AM05 gives NbSiAs (P4/nmm) an electronic DOS in a window of about ±0.4 eV centered on the Fermi energy of 0.244 states/eV per atom.